Calculated properties

- Li5AlS4 (P2_1/m): r²SCAN+rVV10 net spin moment 0.00 μ_B/atom